Computed values

ωB97X-D3(BJ) run on gaseous FeBr(CO)4⁻, singlet, anion of: bromotetracarbonyliron finished: largest C–Fe–C bond angle = 120 °